crystal  symmetry  system  method  remark  result  lab value
BaFeO3Pb  Imm2, orthorhombic  under an applied pressure of 2.5 GPa  GGA-PBEsol  -  unit cell dimension a 3.701 Å; unit cell dimension b 3.919 Å; unit-cell parameter c 13.03 Å; D_calc 7.880 g/cm³; mean nearest-neighbour distance 2.103 Å; Fe-site bond length averaged over the 4 nearest neighbours 1.904 Å  -
AgClINa  R3m, rhombohedral  under an applied pressure of 2 GPa  LAK  -  calculated minimum direct band gap 2.711 eV  -
TaNbP2  Imm2  -1% uniaxial strain along [100]  GGA-PBE  -  elastic strain energy 1.272 meV atom⁻¹; applied uniaxial stress (σ > 0 for tension) -2.389 GPa  -
PtSi  Pm-3m  -  GGA-PBE  -  D_calc 12.71 g/cm³; mean nearest-neighbour distance 2.665 Å; unit cell dimension a 3.078 Å; shortest Pt nearest-neighbor distance 2.665 Å  PtSi (MnP type, Pnma): density = 12.394 g/cm³ (X-ray density)
PtCu5  C2/m  -  EAM (force field)  -  lowest ω_opt(Γ) (< 0 if imaginary) 74.40 cm-1  -
SbSe4V  P-6m2, hexagonal  +1% (11-20) biaxial strain  DFT-LDA  -  average DOS within approximately ±0.2 eV of the Fermi level 0.447 states/eV per atom; spin polarization P close to the Fermi level -25.87 %; maximum local spin moment 1.147 Bohr magnetons  -
Ga8SSe5Te2  Pm, monoclinic  -  PBE+D3(BJ)  -  mean atomic volume 26 Å3/atom  -
tetradymite-type Sb2SeTe2  R-3m  +0.75% shear strain between [11-20] and [0001]  SevenNet-l3i5+D3(BJ) (machine-learned potential)  -  elastic strain energy 0.120 meV atom⁻¹; shear stress component 0.172 GPa  -
Hf2O6PbSr  I-42m, tetragonal  -  GGA-PBE  doubtful: it includes the strain energy of another functional's geometry  formation energy -2.9 eV atom⁻¹  -
Se5TaV  Pm, monoclinic  -  PBE+D3(BJ)  -  minimum distance from V to its nearest neighbors 2.210 Å; maximum first-shell bond length around vanadium 2.346 Å  -
rock-salt ClCs  Fm-3m, cubic  -1% (001) biaxial strain  GGA-PBEsol  -  calculated minimum direct band gap 4.965 eV  unstrained ClCs (ClCs type, Pm-3m): band gap = 8.3 eV (mostly low-temperature values)
CoNiO2  R-3m  -2.4% biaxial strain in the (0001) plane  GGA-PBE  -  strain perpendicular to the (0001) plane 2.678 %  -
rock-salt GeS  Fm-3m  -  GGA-PBEsol  -  polycrystalline longitudinal elastic wave velocity v_l 5.630 km/s; polycrystalline shear wave velocity 3.439 km/s; Debye temperature from elastic wave velocities 424.1 K  -
SSe5Sn6  Amm2, orthorhombic  -2% (001) biaxial strain  rev-vdW-DF2  -  mean atomic volume 26 Å3/atom  -
Al2GaO6Sc  Pmma, orthorhombic  Pmma ordering, 67% unlike pairs  HSEsol  doubtful: it includes the strain energy of another functional's geometry  relative energy vs. Imm2 ordering 14.69 meV atom⁻¹  -
HfLa2O6Pb  P21/c, monoclinic  -  r²SCAN  -  m_e* 0.83 m_e  -
BrClN2Zr2  -  2D sheet  r²SCAN  doubtful  EA 4.8 eV  -
Al2GaP3  P3m1, trigonal  -  GW (G0W0@PBE)  -  calculated minimum direct band gap 2.894 eV  -
F4LiSc  R-3m, rhombohedral  under an applied pressure of 3 GPa  DFT-LDA  -  mean atomic volume 10 Å3/atom  -
Br4GeZn4  P-43m, cubic  -  PET-OMat-S (machine-learned potential)  without LO-TO splitting  highest optical phonon frequency at Γ 198 cm-1  -
Ga3PBiSb  Imm2  -  PET-OMat-S (machine-learned potential)  -  lowest ω_opt(Γ) (< 0 if imaginary) 42.27 cm-1  -
AlMg  Fd-3m, cubic  -  PBE+D4  -  average DOS within approximately ±0.4 eV of the Fermi level 0.409 states/eV per atom  -
GeN2Zn  P3m1, trigonal  -  GGA-PBEsol  -  D_calc 5.992 g/cm³; mean nearest-neighbour distance 1.874 Å; unit cell dimension a 3.170 Å; unit-cell parameter c 5.287 Å; shortest Zn nearest-neighbor distance 1.961 Å  -
Ba2Te4Zr  I4/mmm, tetragonal  -2.4% biaxial (001) strain at constant perpendicular cell length  GGA-PBEsol  -  elastic strain energy 14.87 meV atom⁻¹; average in-plane stress (tensile positive) -2.716 GPa  -
C4Ge2Si5Sn  P3m1, trigonal  -0.5% axial strain in the [1-100] direction  GGA-PBE  -  average DOS within approximately ±0.4 eV of the Fermi level 0.168 states/eV per atom  -
HfTa3Si4  Pmm2  -  DFT-LDA  -  formation energy -0.4 eV atom⁻¹  -
AlAsInP  Pmm2, orthorhombic  +1% axial strain in the [100] direction  GGA-PBEsol  -  mean atomic volume 25 Å3/atom  -
GeBi2S2Te2  R3m  at 1.5 GPa  DFT-LDA  doubtful: the gap is so narrow that the bands may be crossed or inverted  calculated minimum direct band gap 0.177 eV  -
Ti3Ag  Pm-3m  -1% biaxial strain in the (001) plane  PET-OMat-S (machine-learned potential)  -  elastic strain energy 1.065 meV atom⁻¹; average in-plane stress (tensile positive) -1.060 GPa  -
O4SiSn  Cmmm, orthorhombic  +4.5% shear deformation between [100] and [010]  GGA-PBEsol  -  elastic strain energy 3.910 meV atom⁻¹; shear stress component 2.818 GPa  -
C3Hf4N3Zr2  Cm, monoclinic  -  GGA-PBE  -  average DOS within approximately ±0.4 eV of the Fermi level 0.234 states/eV per atom  -
BrFeNiP  -  2D sheet, in-plane uniaxial ε = +1.6%, ⊥ shortest lattice translation, other dimensions kept constant  optB88-vdW  doubtful  workfunction 5.0 eV  -